First-principles data

[r2SCAN with HSE06 band edges] Pb2ZrTiO6 in R3m, no. 160, Mn interstitial defect (Mn_i) (remark: a lower state may be missing; such peaks were too low in GaN): photoluminescence peak energy for radiative recombination of a valence-band hole with the defect in charge state +2 = 2.02 eV
[LAK on r2SCAN geometries] amorphous Ga-Zn oxide (Ga:Zn = 5:1), O atom (bonded to 2 Ga and 1 Zn; 3.21 Å from the defect) (the higher in coupling of 2 such) at an O vacancy holding one H (charge -1; as H on metal; the missing O was bonded to 3 Ga; nearest metals Ga at 1.6 Å, Ga at 1.7 Å, Ga at 2.1 Å, Ga at 3.2 Å and Ga at 3.6 Å) (remark: such values missed their lab check; a learned potential made the glass; metals trap two of the electrons; the sign means little, as η is near 1): ¹⁷O quadrupolar coupling constant C_Q = 4.95 MHz